| compound | space group | case | method | remark | lowest eigenvalue of the saddle-point elastic dipole tensor relative to the orientation-averaged ground state (positive for lattice expansion) [eV] | middle eigenvalue of ΔP = P$_{saddle}$ − ⟨P$_{ground}$ state⟩, with ⟨ ⟩ the average over orientations (positive for lattice expansion) [eV] | maximum eigenvalue of the elastic dipole difference P$_{saddle}$ − ⟨P$_{gs}$⟩, with ⟨ ⟩ the average over orientations (positive = expansive) [eV] |
|---|---|---|---|---|---|---|---|
| A-type La$_2$O$_3$ | - | $\mathrm{Sn_{i}}$ migration, path: the lowest for long-range travel within one plane, charge +4 | HSE06 hybrid DFT | a rival form or path lies close; not checked against measurements | 1.1 | 6.7 | 9.8 |
| wurtzite BeO | P6$_3$mc, hexagonal | $\mathrm{H_{i}}$ migration, path: the lowest for long-range travel within one plane, charge -1 | DFT (PBEsol) | not checked against measurements | -0.1 | 2.2 | 12.5 |
| cubic Al | Fm-3m, cubic | $\mathrm{He_{i}}$ migration, path: the lowest for long-range travel | r2SCAN meta-GGA | a rival form or path lies close; the same calculation in PBEsol missed its lab check | -1.8 | 2.7 | 2.7 |
| fcc Ir | Fm-3m, cubic | diffusion of Ir-site Zn via Ir vacancies, path: the lowest for long-range travel | r2SCAN meta-GGA | the same calculation in PBEsol missed its lab check | -2.9 | 3.7 | 15.3 |
| hcp Ti | - | diffusion of Ti-site In via Ti vacancies, path: the lowest for long-range travel within one plane | RPBE | a rival form or path lies close; the same calculation in PBEsol missed its lab check | -5.6 | -1.2 | 3.4 |
| zincblende InP | - | $\mathrm{Si_{i}}$ migration, path: the lowest for long-range travel, charge +2 | DFT (PBEsol) | a rival form or path lies close; the same calculation in r2SCAN missed its lab check | -4.4 | 2.2 | 10.2 |
| rutile GeO2 | P42/mnm | Na migration by the interstitial mechanism, path: the lowest for long-range travel along one line, charge +1 | DFT (PBEsol) | not checked against measurements | -0.9 | 1.5 | 1.5 |
| zircon-type HfSiO$_4$ | - | $\mathrm{Ga_{i}}$ migration, path: the lowest for long-range travel along one line, charge +1 | HSE06 hybrid DFT | not checked against measurements | -0.8 | -0.1 | 6.7 |